Computed values

According to PBEsol, orthorhombic ordered BaHf0.5Zr0.5F6 in C222 has a formation energy of -3.86 eV atom⁻¹.

According to optB88-vdW, P on the N site (next to 3 Hf and 3 Mo) in trigonal hafnium zirconium molybdenum nitride (HfZr2MoN4) in P3m1 (1-in-16 replacement) has a density of electronic states g(E) within roughly 0.4 eV on either side of the Fermi level of 0.387 states/eV per atom.

According to PBEsol, neutral Ti on the Zn site in cubic zinc hexafluorotitanate in Fm-3m (cell size N_atoms = 32) has a net spin magnetic moment per cell of 2 μ_B and a maximum site-projected spin moment of 0.845 μ_B.

According to MS0, a neutral Hf-on-Sn antisite in Hf6RhSn2 in P-62m (27-atom cell) has a density of electronic states g(E) within roughly 0.4 eV on either side of the Fermi level of 0.833 states/eV per atom.

At the PBEsol+DMFT level, cubic Co-Pd compound CoPd7 in Fm-3m shows a max. long-lived d moment (PM state) of 1.942 μ_B and a largest instantaneous d-shell magnetic moment of 2.005 μ_B.

At the LDA level, the (111) surface of Cu3Si in Pm-3m (6.2 Å film) (remark: doubtful) shows a work function φ of 5.07 eV.

According to HSE06, orthorhombic sodium copper trifluoride in Pnma has a length of lattice vector a of 5.903 angstrom, a unit cell dimension b of 7.472 angstrom, a c of 5.455 angstrom, a density of 3.963 g/cm^3, an avg. NN distance rNN of 1.984 angstrom and a smallest interatomic separation of 1.881 angstrom.

According to rVV10, a sheet of Mg2Ga2S2Se3 in P-3m1 (2 layers) has a cleavage energy Ecl of 0.33 J m-2.

According to HISS, tetragonal Sr-Rh-Sn compound SrRh2Sn2(1 0 0) in I4/mmm (d_slab = 4.4 Å) (remark: doubtful: it includes the strain energy of another functional's geometry) has a surface energy per unit area of 1.15 J m-2.

According to HISS+SOC, orthorhombic cobalt zirconium germanide (Co2ZrGe2) in Fmmm has a calculated band gap of 0.00 eV.

At the PET-OMat-S (machine-learned potential) level, trigonal cobalt platinum nickel silicide (CoPt2Ni2Si4) in P3m1 shows a lowest zone-center optical phonon frequency (negative if imaginary) of 33.46 1/cm.

At the r2SCAN level, tetragonal Mn-Fe-Sn compound MnFeSn4(1 0 0) in I422 (d_slab = 12.9 Å) shows a magnetic moment per atom of 0.85 μ_B/atom.